DFT results

Calculations on Pt2HgSn4 (space group R-3m) with r2SCAN meta-GGA (remark: doubtful: two programs disagree under PBEsol) yield a lattice constant c of 27.81 Å.
Calculations on K6Fe2O5 (space group Cm) (+0.8% uniaxial strain along [001]) with HSE06 hybrid DFT yield a magnetic moment of 0.00 μB per atom.
With r2SCAN meta-GGA, we obtain for Cs2CuTlF6 (space group Fm-3m) (on the lattice of Rb2CuTlF6) a magnetic moment of 0.05 μB per atom.
With DFT (PBEsol), we obtain for Cr2Ru (space group Fd-3m) (at 4.5 GPa) a density of states within about 0.2 eV of the Fermi level of 0.748 states/eV per atom.
With r2SCAN meta-GGA, we obtain for orthorhombic-I ZrO2 a hole mass (harmonic mean over directions) of 2.187 m_e.
With r2SCAN meta-GGA, we obtain for MgTiO3 (space group P4mm) (remark: doubtful) an electron effective mass of 1.04 electron masses.
Calculations on Mg2ScSbO6 (space group R3) with DFT (PBEsol) yield a lowest optical phonon at the zone centre (negative if imaginary) of 215.9 cm⁻¹, a mean electronic relative permittivity of 3.975, a long-wavelength refractive index (mean over directions) of 1.994 and a birefringence (extraordinary less ordinary index) of -0.014.
Calculations on C9H5N (space group P-1) (at 0.5 GPa) with rVV10 yield a calculated band gap of 2.74 eV.